formula	system	functional	remark	result
interstitial hydrogen in amorphous indium tungsten oxide (In:W = 14:1)	156-atom sample no. 2	DD-PBE0 + transition-state theory with r2SCAN prefactors	a learned potential made the glass; the activation energy is too high, to judge by measurements on In-Ga-Zn oxides	E<sub>a</sub>(D) of the defect (q = +1, 100–400 °C) 1.00 eV; log10 D<sub>0</sub> (cm²/s), q = +1, 100–400 °C -1.2
interstitial H in amorphous In-Sn oxide (In:Sn = 9:1)	153-atom sample no. 4	r2SCAN + transition-state theory	a learned potential made the glass; the activation energy is too high, to judge by measurements on In-Ga-Zn oxides	E<sub>a</sub>(D) of the defect (q = +1, 100–400 °C) 1.10 eV; log10 D<sub>0</sub> (cm²/s), q = +1, 100–400 °C -2.7
interstitial H in amorphous In-Zn oxide (In:Zn = 1:2)	156-atom sample no. 7	HSE06 (relaxed in HSE06) + transition-state theory with r2SCAN prefactors	a learned potential made the glass; the activation energy is too high, to judge by measurements; corrected for the glass's own relaxation	E<sub>a</sub>(D) of the defect (q = +1, 100–400 °C) 1.04 eV; log10 D<sub>0</sub> (cm²/s), q = +1, 100–400 °C -1.5
interstitial H in amorphous Sn-Zn oxide (Sn:Zn = 1:1)	155-atom sample no. 1	DD-PBE0 + transition-state theory with r2SCAN prefactors	a learned potential made the glass; the activation energy is too high, to judge by measurements on In-Ga-Zn oxides	E<sub>a</sub>(D) of the defect (q = +1, 100–400 °C) 1.43 eV; log10 D<sub>0</sub> (cm²/s), q = +1, 100–400 °C -0.9
interstitial hydrogen in amorphous indium gallium oxide (In:Ga = 1:2)	180-atom sample no. 1	HSE06 (relaxed in HSE06) + transition-state theory with r2SCAN prefactors	a learned potential made the glass; the activation energy is too high, to judge by measurements	E<sub>a</sub>(D) of the defect (q = +1, 100–400 °C) 1.28 eV; log10 D<sub>0</sub> (cm²/s), q = +1, 100–400 °C -1.8
interstitial hydrogen in amorphous tin zinc oxide (Sn:Zn = 1:2)	154-atom sample no. 5	DD-PBE0 + transition-state theory with r2SCAN prefactors	a learned potential made the glass; the activation energy is too high, to judge by measurements on In-Ga-Zn oxides	E<sub>a</sub>(D) of the defect (q = +1, 100–400 °C) 1.05 eV; log10 D<sub>0</sub> (cm²/s), q = +1, 100–400 °C -1.4
interstitial H in amorphous SnO2	mean over samples	HISS + transition-state theory with r2SCAN prefactors	a learned potential made the glass; the activation energy is too high, to judge by measurements on In-Ga-Zn oxides	E<sub>a</sub>(D) of the defect (q = +1, 100–400 °C) 1.32 eV
interstitial H in amorphous In-Ti oxide (In:Ti = 5:1)	mean over samples	r2SCAN + transition-state theory	a learned potential made the glass; the activation energy is too high, to judge by measurements on In-Ga-Zn oxides	E<sub>a</sub>(D) of the defect (q = +1, 100–400 °C) 1.25 eV
H interstitial in amorphous In-Ga-Zn-O (In:Ga:Zn = 2:1:2)	161-atom sample no. 6	HSE06 + transition-state theory with r2SCAN prefactors	a learned potential made the glass; the activation energy is too high, to judge by measurements	E<sub>a</sub>(D) of the defect (q = +1, 100–400 °C) 1.15 eV; log10 D<sub>0</sub> (cm²/s), q = +1, 100–400 °C -1.7